Relaxed structures from a DFT study of an Al vacancy near the interface of SiO2 on the polar faces of Al0.25Ga0.75N

They can include metastable forms and reference structures, such as a clean host or a free molecule. Learned potentials proposed many of the starting structures, and made any amorphous part.

A periodic cell (Al19Ga59H6N75O73Si33, charge +4, net moment 1 μB), relaxed in HSE06:
265
Lattice="11.4786 0 0 -0.4415 11.4701 0 0.8757 -0.6175 24.9292" pbc="T T T"
N 2.304 8.831 0.43
N 8.505 7.166 0.493
N 4.629 11.069 0.563
N 9.425 4.144 0.682
N 3.3 5.712 0.736
N 0.164 6.435 0.687
N 5.431 7.924 0.716
N 1.038 3.389 0.837
N 6.247 4.888 0.77
N 10.767 9.551 0.831
N 1.89 0.416 0.861
N 10.387 1.138 0.923
N 7.243 1.908 0.854
N 4.141 2.69 0.931
N 7.794 10.316 0.872
Ga 4.083 9.317 1.142
Ga 8.049 5.387 1.187
Ga 1.916 7.038 1.209
Ga 10.313 7.707 1.183
Al 1.06 10.069 1.233
Ga 6.793 0.092 1.284
Ga 3.748 0.846 1.263
Ga 11.168 4.695 1.31
Al 5.023 6.159 1.349
Ga 7.241 8.508 1.255
Al 0.605 1.652 1.433
Ga 9.029 2.386 1.382
Ga 2.789 3.954 1.378
Al 9.516 10.86 1.385
Ga 5.913 3.149 1.462
N 8.071 5.437 3.213
N 1.96 7.03 3.22
N 10.299 7.73 3.194
N 4.085 9.264 3.164
N 1.102 9.997 3.177
N 6.775 0.11 3.267
N 3.729 0.868 3.265
N 0.641 1.648 3.313
N 2.807 3.978 3.331
N 11.186 4.695 3.283
N 5.006 6.217 3.332
N 7.187 8.497 3.288
N 9.482 10.809 3.285
N 8.986 2.406 3.351
N 5.915 3.188 3.393
Al 5.393 8.055 3.692
Ga 1.963 0.329 3.844
Al 6.378 4.931 3.813
Al 3.187 5.734 3.791
Ga 0.173 6.487 3.836
Ga 8.57 7.189 3.791
Al 2.375 8.777 3.829
Ga 10.806 9.51 3.825
Ga 7.696 10.352 3.781
Ga 10.348 1.135 3.892
Ga 7.223 1.877 3.937
Ga 4.124 2.651 3.909
Ga 1.036 3.431 3.916
Ga 9.421 4.2 3.897
Ga 4.573 11.047 3.865
N 3.191 5.753 5.742
N 5.393 8.082 5.67
N 1.956 0.341 5.816
N 6.361 4.971 5.772
Ga 4.991 6.25 5.824
N 0.191 6.466 5.848
N 8.545 7.241 5.829
N 2.402 8.747 5.766
N 10.787 9.518 5.803
N 7.645 10.353 5.835
N 4.614 11.034 5.842
N 10.335 1.121 5.853
N 7.2 1.857 5.902
N 4.128 2.666 5.88
N 1.008 3.452 5.87
N 9.45 4.228 5.878
Ga 7.2 8.544 5.897
Al 6.757 0.103 6.44
Ga 0.64 1.623 6.436
Ga 8.997 2.399 6.423
Ga 2.789 3.953 6.414
Al 11.203 4.707 6.427
Al 1.931 7.017 6.372
Ga 10.33 7.761 6.428
Al 4.111 9.305 6.411
Ga 1.075 10.038 6.449
Ga 9.466 10.793 6.402
Ga 3.713 0.846 6.466
Ga 5.899 3.19 6.453
Ga 8.097 5.469 6.481
N 11.22 4.685 8.334
N 1.969 6.985 8.299
N 4.118 9.307 8.271
N 6.763 0.115 8.365
N 3.704 0.907 8.436
N 0.682 1.579 8.399
N 8.992 2.373 8.365
N 5.885 3.279 8.444
N 2.845 3.936 8.375
N 10.294 7.784 8.412
N 1.071 10.085 8.436
N 9.471 10.763 8.361
N 8.056 5.457 8.478
N 5.237 6.619 8.802
N 5.63 7.665 8.781
Ga 0.18 6.477 8.944
Al 1.99 0.363 9.045
Ga 10.37 1.123 8.966
Ga 7.215 1.926 9.022
Al 4.136 2.678 8.958
Ga 1.04 3.367 9.033
Ga 9.498 4.109 9.011
Ga 2.442 8.788 8.96
Ga 4.551 10.994 9.037
Ga 3.003 5.629 9.14
Ga 10.813 9.56 9.125
Ga 7.768 10.644 9.107
Al 6.541 4.771 9.32
Ga 8.823 6.995 9.278
N 4.1 2.745 10.792
N 10.299 1.103 10.863
N 9.439 4.116 10.919
N 0.185 6.512 10.869
N 2.401 8.705 10.908
N 7.696 10.266 10.918
N 2.003 0.4 10.996
N 7.259 1.912 10.97
N 0.998 3.319 10.976
N 3.214 5.747 11.039
N 4.528 11.013 11.035
N 8.543 7.238 11.101
N 10.836 9.588 11.117
N 6.328 4.924 11.18
Al 1.886 7 11.313
Ga 3.802 1.008 11.518
Ga 6.763 0.113 11.554
Al 0.555 1.538 11.556
Al 9.04 2.362 11.556
Ga 11.212 4.681 11.553
Ga 1.189 10.081 11.636
Ga 5.814 3.039 11.665
Ga 2.746 3.865 11.691
Ga 9.463 10.846 11.663
Ga 8.186 5.378 11.765
Ga 10.393 7.767 11.822
N 5.33 8.094 11.8
Ga 7.264 8.557 11.79
Al 3.887 9.415 11.854
Ga 4.951 6.145 11.988
O 5.065 1.96 13.049
O 11.718 0.936 13.156
O 9.35 2.155 13.233
H 2.805 3.845 13.21
O 2.599 9.801 13.172
O 6.962 -0.126 13.288
O 11.41 5.206 13.259
H 10.564 7.848 13.34
O 8.746 5.237 13.426
O 7.694 8.928 13.502
O 9.103 11.075 13.704
O 4.935 5.876 13.758
Si 10.327 1.117 13.977
Si 7.534 10.413 14.097
Si 10.137 5.244 14.252
O 3.272 7.685 14.533
Si 5.2 2.283 14.681
Si 2.985 9.263 14.741
O 6.405 3.389 14.765
O 4.397 10.011 14.893
O 3.734 2.772 15.129
Si 4.064 6.337 15.053
O 10.228 3.98 15.222
O 10.111 6.555 15.212
O 2.891 5.247 15.317
O 5.578 0.992 15.543
O 10.64 1.449 15.505
O 6.907 10.48 15.58
O 1.171 3.176 15.747
Si 2.679 3.74 15.891
O 7.75 5.605 15.868
O 1.897 9.504 15.88
Si 5.345 10.901 15.875
Si 11.084 2.931 16.074
Si 7.117 4.096 16.07
Si 8.938 6.669 16.318
O 4.96 6.613 16.395
O 8.637 8.264 16.535
O 8.136 3.046 16.744
O 10.919 9.633 16.652
O 5.891 4.303 17.103
Si 0.946 9.371 17.218
O 4.828 10.563 17.345
O 3.013 3.755 17.438
Si 9.476 9.386 17.375
O 10.601 3.044 17.612
O 8.619 10.739 17.632
Si 5.555 5.769 17.703
O 9.44 6.155 17.762
O 1.062 7.91 17.937
Si 9.038 2.965 18.104
O 1.398 10.521 18.276
O 6.899 6.274 18.494
Si 3.117 4.591 18.8
O 4.38 5.609 18.782
Si 5.345 -0.466 18.908
O 8.832 1.58 18.873
Si 8.401 5.768 18.946
O 9.886 8.912 18.869
Si 8.453 0.024 18.958
O 1.808 5.517 18.984
O 6.881 -0.109 19.133
O 4.475 0.887 19.133
O 8.546 4.157 19.095
Si 1.369 7.04 19.295
Si 1.661 -0.388 19.801
O 4.426 9.718 19.786
O 3.355 3.419 19.863
O 2.09 1.154 20.006
O 2.598 7.78 20.036
Si 3.566 1.84 20.099
Si 9.933 9.841 20.206
O 11.17 10.865 20.241
O 8.881 6.491 20.302
O 11.563 6.883 20.288
O 8.634 10.778 20.272
Si 3.254 9.088 20.71
O 2.124 10.234 20.835
Si 10.168 7.126 21.049
O 10.003 8.711 21.344
O 4.333 1.892 21.52
O 5.83 -0.235 22.053
O 3.649 8.663 22.243
Si 5.26 1.158 22.579
O 10.104 6.453 22.565
O 5.367 4.19 23.244
O 6.154 8.63 23.197
O 11.495 4.256 23.278
O 1.556 7.305 23.251
O 6.444 1.934 23.387
O 10.187 1.901 23.393
O 8.795 4.12 23.432
O 2.767 4.689 23.37
O 7.402 6.237 23.415
O 1.565 0.883 23.511
Si 2.696 8.377 23.527
Ga 6.038 10.377 23.473
O 8.22 -0.569 23.615
Ga 1.197 5.561 23.633
O 4.688 6.606 23.567
O 8.72 8.309 23.619
O 4.16 0.61 23.732
Ga 7.031 3.704 23.688
Si 8.961 6.721 23.666
O 1.995 9.851 23.704
O 10.357 10.329 23.683
Ga 11.297 0.588 23.843
Si 10.227 3.447 23.784
Si 4.217 5.071 23.843
Si 6.161 7.221 23.84
Si 2.732 -0.063 24.02
Si 8.878 9.839 24.013
H 1.931 2.749 24.741
H 11.59 9.034 24.74
H 8.092 1.27 24.757
H 5.125 2.11 24.846

A periodic cell (Al19Ga59H6N75O73Si33, charge +4, net moment 1 μB), relaxed in HSE06:
265
Lattice="11.4786 0 0 -0.4415 11.4701 0 0.8757 -0.6175 24.9292" pbc="T T T"
N 2.314 8.823 0.439
N 8.513 7.159 0.49
N 4.637 11.062 0.577
N 9.43 4.137 0.684
N 3.306 5.702 0.73
N 0.174 6.428 0.691
N 5.439 7.918 0.715
N 1.048 3.383 0.843
N 6.255 4.877 0.762
N 10.775 9.548 0.838
N 1.902 0.41 0.874
N 10.395 1.133 0.932
N 7.248 1.899 0.867
N 4.149 2.681 0.945
N 7.802 10.314 0.879
Ga 4.094 9.307 1.147
Ga 8.053 5.381 1.188
Ga 1.927 7.027 1.213
Ga 10.321 7.701 1.182
Al 1.071 10.062 1.238
Ga 6.8 0.084 1.3
Ga 3.759 0.838 1.28
Ga 11.175 4.687 1.312
Al 5.03 6.148 1.341
Ga 7.25 8.502 1.253
Al 0.613 1.648 1.44
Ga 9.036 2.381 1.388
Ga 2.798 3.95 1.387
Al 9.524 10.856 1.395
Ga 5.921 3.146 1.47
N 8.073 5.434 3.213
N 1.973 7.021 3.23
N 10.31 7.726 3.192
N 4.101 9.249 3.182
N 1.116 9.989 3.188
N 6.781 0.101 3.291
N 3.744 0.856 3.289
N 0.651 1.644 3.321
N 2.818 3.976 3.342
N 11.191 4.686 3.283
N 5.014 6.205 3.302
N 7.198 8.491 3.281
N 9.49 10.805 3.296
N 8.991 2.4 3.357
N 5.922 3.187 3.402
Al 5.413 8.022 3.684
Ga 1.97 0.326 3.85
Al 6.375 4.937 3.819
Al 3.214 5.732 3.805
Ga 0.178 6.477 3.834
Ga 8.579 7.185 3.788
Al 2.386 8.764 3.83
Ga 10.816 9.503 3.828
Ga 7.706 10.337 3.791
Ga 10.357 1.134 3.9
Ga 7.228 1.875 3.947
Ga 4.133 2.649 3.922
Ga 1.045 3.431 3.924
Ga 9.423 4.198 3.898
Ga 4.584 11.027 3.878
N 5.422 8.051 5.651
N 1.967 0.339 5.823
N 6.368 4.971 5.772
N 3.207 5.756 5.756
N 0.189 6.46 5.838
N 8.563 7.241 5.817
N 2.424 8.738 5.792
N 10.807 9.517 5.81
N 10.346 1.125 5.861
N 7.199 1.85 5.913
N 4.134 2.655 5.894
N 1.016 3.454 5.877
N 9.449 4.226 5.875
Ga 5.004 6.236 5.936
Ga 7.221 8.533 5.928
N 7.658 10.344 5.852
N 4.621 10.987 5.899
Al 4.149 9.236 6.345
Ga 0.652 1.628 6.449
Ga 9.001 2.401 6.428
Ga 2.794 3.955 6.438
Al 11.2 4.703 6.432
Al 1.918 6.997 6.381
Ga 10.34 7.76 6.434
Ga 1.09 10.04 6.449
Ga 9.485 10.796 6.409
Al 6.777 0.098 6.455
Ga 3.722 0.837 6.467
Ga 5.905 3.198 6.468
Ga 8.105 5.477 6.484
N 11.193 4.68 8.333
N 1.897 6.967 8.289
N 6.785 0.12 8.377
N 3.752 0.849 8.44
N 0.719 1.591 8.41
N 8.989 2.387 8.366
N 5.877 3.358 8.444
N 2.861 3.98 8.387
N 10.294 7.805 8.411
N 4.29 8.921 8.354
N 1.144 10.078 8.438
N 9.511 10.785 8.366
N 8.032 5.512 8.464
N 5.265 7.924 8.598
N 4.991 6.699 8.731
Al 4.146 2.703 8.943
Ga 10.392 1.156 8.97
Ga 7.207 2.007 9.03
Ga 1.066 3.411 9.036
Ga 9.454 4.141 9.013
Ga 0.156 6.458 8.952
Ga 2.386 8.694 8.983
Al 2.018 0.368 9.069
Ga 3.18 5.753 9.076
Ga 10.838 9.563 9.129
Ga 7.809 10.666 9.12
Ga 4.63 11.013 9.084
Al 6.372 5.044 9.226
Ga 8.797 7.044 9.261
N 4.098 2.744 10.769
N 10.304 1.12 10.863
N 9.427 4.131 10.915
N 0.17 6.52 10.873
N 2.407 8.693 10.911
N 7.71 10.286 10.927
N 2.022 0.408 11.011
N 7.253 1.93 10.97
N 0.992 3.331 10.975
N 3.211 5.749 11.039
N 4.54 11.001 11.034
N 6.301 4.974 11.139
N 8.541 7.261 11.091
N 10.852 9.601 11.115
Al 1.88 6.973 11.313
Ga 3.821 1.033 11.548
Ga 11.199 4.687 11.55
Ga 6.783 0.135 11.56
Al 0.563 1.554 11.559
Al 9.038 2.382 11.552
Ga 5.81 3.088 11.612
Ga 2.747 3.891 11.662
Ga 8.156 5.391 11.732
Ga 1.2 10.089 11.65
Ga 9.48 10.861 11.667
Ga 10.386 7.77 11.818
N 5.332 8.111 11.808
Ga 7.262 8.567 11.788
Al 3.89 9.407 11.869
Ga 4.935 6.162 11.979
O 5.051 1.961 13.017
O 11.711 0.933 13.152
O 9.344 2.159 13.228
H 2.82 3.809 13.182
O 2.592 9.806 13.168
O 6.951 -0.119 13.293
O 11.391 5.209 13.257
H 10.551 7.875 13.336
O 8.723 5.253 13.399
O 7.687 8.936 13.503
O 9.096 11.082 13.705
O 4.934 5.894 13.755
Si 10.321 1.124 13.973
Si 7.528 10.419 14.098
Si 10.108 5.251 14.235
O 3.253 7.686 14.528
Si 5.179 2.283 14.657
O 6.385 3.387 14.747
Si 2.974 9.262 14.743
O 4.389 10.006 14.884
Si 4.056 6.342 15.046
O 3.714 2.771 15.109
O 10.197 3.986 15.209
O 10.087 6.56 15.199
O 2.886 5.25 15.31
O 5.553 0.991 15.52
O 10.632 1.459 15.501
O 6.896 10.489 15.58
O 1.151 3.195 15.734
Si 2.665 3.743 15.878
O 7.731 5.605 15.855
O 1.888 9.51 15.88
Si 5.332 10.905 15.866
Si 11.065 2.947 16.062
Si 7.096 4.096 16.053
Si 8.918 6.669 16.308
O 4.944 6.625 16.394
O 8.622 8.264 16.532
O 10.911 9.627 16.649
O 8.112 3.046 16.733
O 5.869 4.306 17.084
Si 0.937 9.369 17.218
O 4.811 10.569 17.335
O 2.998 3.747 17.427
Si 9.466 9.383 17.37
O 10.579 3.056 17.601
O 8.614 10.738 17.625
Si 5.538 5.771 17.693
O 9.421 6.152 17.751
O 1.058 7.907 17.933
Si 9.017 2.967 18.091
O 1.387 10.518 18.279
O 6.883 6.272 18.486
Si 3.105 4.582 18.79
O 4.366 5.601 18.773
Si 8.444 0.023 18.948
O 8.816 1.58 18.86
Si 8.385 5.766 18.937
O 9.877 8.912 18.865
Si 4.893 11.001 18.901
O 1.796 5.51 18.979
O 6.872 -0.119 19.123
O 4.468 0.884 19.133
O 8.524 4.155 19.086
Si 1.362 7.035 19.29
Si 1.653 -0.395 19.806
O 4.415 9.714 19.779
O 3.345 3.411 19.856
O 2.086 1.145 20.015
O 2.592 7.77 20.034
Si 3.56 1.835 20.101
Si 9.922 9.84 20.203
O 11.162 10.86 20.247
O 8.87 6.487 20.293
O 11.553 6.884 20.281
O 8.626 10.782 20.265
Si 3.247 9.079 20.706
O 2.115 10.221 20.837
Si 10.157 7.123 21.04
O 9.985 8.708 21.339
O 4.331 1.887 21.521
O 5.831 -0.239 22.057
O 3.648 8.655 22.239
Si 5.261 1.155 22.58
O 10.1 6.451 22.557
O 5.376 4.19 23.236
O 6.152 8.631 23.202
O 11.498 4.256 23.283
O 1.56 7.302 23.261
O 6.445 1.929 23.391
O 10.197 1.895 23.396
O 8.801 4.112 23.428
O 2.772 4.684 23.361
O 7.405 6.236 23.413
O 1.574 0.876 23.525
Si 2.706 8.369 23.53
Ga 6.045 10.378 23.477
O 8.227 -0.571 23.621
Ga 1.206 5.555 23.635
O 4.69 6.604 23.568
O 8.722 8.307 23.627
O 4.168 0.607 23.739
Ga 7.037 3.696 23.689
Si 8.965 6.718 23.664
O 2.009 9.844 23.717
O 10.364 10.324 23.688
Si 10.231 3.442 23.785
Si 4.223 5.065 23.837
Si 6.164 7.219 23.84
Ga 11.304 0.582 23.85
Si 2.743 -0.068 24.032
Si 8.884 9.838 24.02
H 1.944 2.741 24.747
H 11.598 9.035 24.747
H 8.095 1.258 24.77
H 5.132 2.095 24.859

A periodic cell (Al19Ga59H6N75O73Si33, charge +3), relaxed in HSE06:
265
Lattice="11.4786 0 0 -0.4415 11.4701 0 0.8757 -0.6175 24.9292" pbc="T T T"
N 2.3 8.836 0.426
N 8.502 7.171 0.489
N 4.626 11.071 0.562
N 9.419 4.149 0.679
N 3.296 5.715 0.728
N 0.16 6.439 0.685
N 5.429 7.928 0.708
N 1.034 3.392 0.836
N 6.244 4.891 0.76
N 10.763 9.556 0.828
N 1.885 0.418 0.857
N 10.383 1.142 0.92
N 7.239 1.912 0.852
N 4.138 2.694 0.929
N 7.792 10.319 0.865
Ga 4.081 9.318 1.147
Ga 8.043 5.392 1.192
Ga 1.913 7.04 1.211
Ga 10.309 7.711 1.188
Al 1.056 10.072 1.238
Ga 6.792 0.096 1.289
Ga 3.744 0.85 1.267
Ga 11.164 4.699 1.313
Al 5.02 6.162 1.347
Ga 7.237 8.512 1.26
Al 0.601 1.655 1.435
Ga 9.025 2.391 1.385
Ga 2.785 3.959 1.381
Al 9.512 10.863 1.389
Ga 5.91 3.155 1.464
N 8.063 5.442 3.213
N 1.957 7.031 3.216
N 10.293 7.733 3.192
N 4.083 9.265 3.162
N 1.097 10 3.175
N 6.772 0.115 3.264
N 3.724 0.872 3.26
N 0.636 1.651 3.312
N 8.982 2.41 3.348
N 2.803 3.984 3.33
N 11.18 4.698 3.28
N 5.003 6.22 3.314
N 7.18 8.5 3.282
N 9.476 10.813 3.283
N 5.911 3.197 3.392
Al 5.387 8.051 3.701
Al 6.367 4.941 3.824
Al 3.192 5.739 3.798
Ga 0.168 6.49 3.842
Ga 8.563 7.194 3.799
Al 2.369 8.778 3.832
Ga 10.8 9.513 3.832
Ga 7.69 10.354 3.791
Ga 1.959 0.333 3.85
Ga 10.343 1.139 3.899
Ga 7.218 1.883 3.942
Ga 4.121 2.655 3.915
Ga 1.032 3.435 3.92
Ga 9.415 4.204 3.903
Ga 4.57 11.051 3.867
N 3.19 5.757 5.742
N 5.387 8.083 5.673
N 1.951 0.344 5.814
N 6.353 4.978 5.777
N 0.183 6.468 5.844
N 8.537 7.245 5.829
N 2.393 8.748 5.758
N 10.779 9.52 5.802
N 7.639 10.357 5.832
N 4.61 11.042 5.832
N 10.329 1.124 5.852
N 7.196 1.862 5.899
N 4.124 2.67 5.876
N 1.003 3.454 5.869
N 9.444 4.231 5.877
Ga 4.986 6.256 5.885
Ga 7.192 8.549 5.916
Al 6.751 0.109 6.447
Ga 0.634 1.624 6.446
Ga 8.992 2.401 6.435
Ga 2.784 3.955 6.424
Al 11.198 4.71 6.434
Al 1.925 7.019 6.378
Ga 10.324 7.765 6.442
Al 4.099 9.316 6.418
Ga 9.461 10.797 6.417
Ga 3.707 0.85 6.477
Ga 5.893 3.193 6.466
Ga 8.093 5.472 6.497
Ga 1.069 10.04 6.459
N 11.214 4.687 8.332
N 1.962 6.981 8.291
N 4.091 9.335 8.253
N 6.758 0.121 8.359
N 3.694 0.918 8.435
N 0.673 1.579 8.4
N 8.987 2.375 8.369
N 5.88 3.28 8.446
N 2.839 3.937 8.374
N 10.286 7.785 8.414
N 1.056 10.089 8.43
N 9.461 10.765 8.365
N 8.054 5.458 8.481
N 5.255 6.577 8.749
N 5.616 7.622 8.907
Ga 10.363 1.121 8.983
Ga 7.209 1.927 9.036
Al 4.13 2.682 8.97
Ga 1.034 3.367 9.04
Ga 9.493 4.112 9.022
Ga 0.174 6.48 8.953
Ga 2.439 8.79 8.957
Ga 4.544 10.992 9.043
Al 1.984 0.362 9.053
Ga 10.807 9.563 9.142
Ga 7.755 10.645 9.122
Ga 2.986 5.626 9.159
Al 6.534 4.776 9.333
Ga 8.819 6.997 9.304
N 4.097 2.745 10.8
N 10.298 1.1 10.878
N 9.439 4.117 10.925
N 0.173 6.51 10.871
N 2.38 8.698 10.886
N 7.691 10.271 10.923
N 1.998 0.397 10.997
N 7.255 1.917 10.976
N 0.996 3.32 10.972
N 3.198 5.738 11.044
N 4.526 11.019 11.026
N 8.543 7.244 11.117
N 10.839 9.594 11.125
N 6.332 4.927 11.184
Al 1.879 6.999 11.311
Ga 3.803 0.999 11.513
Ga 6.756 0.108 11.555
Al 0.559 1.542 11.56
Al 9.035 2.364 11.564
Ga 11.212 4.682 11.551
N 5.325 8.091 11.64
Ga 1.218 10.069 11.649
Ga 5.81 3.062 11.672
Ga 2.751 3.878 11.699
Ga 9.444 10.829 11.665
Ga 8.179 5.387 11.769
Ga 10.369 7.779 11.829
Ga 7.147 8.537 11.791
Al 3.966 9.323 11.765
Ga 4.982 6.266 11.986
O 5.074 1.967 13.053
O 2.615 9.767 13.143
O 11.739 0.99 13.178
O 9.353 2.179 13.242
H 2.756 3.796 13.218
O 6.987 -0.101 13.293
O 11.418 5.187 13.265
H 10.615 7.839 13.338
O 8.752 5.226 13.43
O 7.765 8.955 13.46
O 4.89 5.799 13.734
O 9.126 11.098 13.705
Si 10.335 1.139 13.975
Si 7.558 10.415 14.078
Si 10.143 5.239 14.25
O 3.28 7.663 14.546
Si 5.212 2.275 14.681
Si 2.995 9.245 14.705
O 6.42 3.377 14.778
O 4.394 10.007 14.9
Si 4.067 6.306 15.032
O 3.75 2.765 15.144
O 10.239 3.994 15.248
O 10.114 6.555 15.21
O 2.881 5.239 15.349
O 5.59 0.984 15.545
O 10.63 1.455 15.515
O 6.92 10.465 15.564
O 1.179 3.157 15.76
Si 2.686 3.726 15.897
O 7.757 5.594 15.879
O 1.898 9.488 15.851
Si 5.361 10.889 15.858
Si 11.09 2.928 16.082
Si 7.13 4.082 16.077
Si 8.945 6.662 16.315
O 4.979 6.582 16.375
O 8.639 8.256 16.54
O 10.923 9.628 16.651
O 8.153 3.036 16.754
O 5.912 4.281 17.123
Si 0.961 9.362 17.19
O 4.865 10.557 17.343
O 3.017 3.727 17.449
Si 9.48 9.38 17.37
O 10.615 3.039 17.627
O 8.624 10.734 17.638
Si 5.565 5.758 17.69
O 9.448 6.152 17.763
O 1.069 7.906 17.928
Si 9.053 2.961 18.113
O 1.418 10.512 18.252
O 6.904 6.268 18.495
Si 3.127 4.585 18.794
O 4.387 5.606 18.769
Si 5.362 -0.469 18.901
O 8.845 1.576 18.886
Si 8.407 5.765 18.944
O 9.888 8.903 18.866
Si 8.464 0.021 18.964
O 1.818 5.513 18.981
O 4.49 0.885 19.125
O 8.558 4.155 19.102
O 6.893 -0.111 19.155
Si 1.377 7.037 19.284
Si 1.674 -0.391 19.773
O 4.435 9.717 19.782
O 3.37 3.421 19.869
O 2.101 1.152 19.978
O 2.602 7.779 20.03
Si 3.576 1.838 20.085
Si 9.948 9.836 20.197
O 11.183 10.863 20.212
O 8.887 6.493 20.3
O 11.571 6.873 20.281
O 8.65 10.774 20.277
Si 3.259 9.088 20.701
O 2.131 10.236 20.818
Si 10.178 7.123 21.044
O 10.029 8.711 21.338
O 4.331 1.881 21.513
O 5.826 -0.24 22.059
O 3.646 8.664 22.238
Si 5.258 1.155 22.578
O 10.107 6.456 22.563
O 5.363 4.192 23.238
O 1.553 7.31 23.248
O 6.155 8.633 23.19
O 11.492 4.26 23.277
O 6.442 1.936 23.381
O 10.189 1.906 23.388
O 8.791 4.118 23.421
O 2.764 4.697 23.361
O 7.403 6.243 23.41
O 1.563 0.887 23.507
Si 2.693 8.382 23.524
Ga 6.036 10.378 23.482
O 8.218 -0.565 23.609
Ga 1.194 5.566 23.635
O 4.689 6.609 23.56
O 8.724 8.317 23.605
O 4.157 0.616 23.731
Ga 7.028 3.706 23.69
Si 8.962 6.729 23.663
O 1.994 9.857 23.692
O 10.355 10.336 23.673
Ga 11.295 0.592 23.846
Si 10.222 3.451 23.783
Si 4.215 5.075 23.839
Si 6.161 7.225 23.837
Si 2.728 -0.059 24.019
Si 8.877 9.845 24.009
H 1.927 2.752 24.74
H 11.586 9.038 24.737
H 8.087 1.274 24.756
H 5.12 2.115 24.844
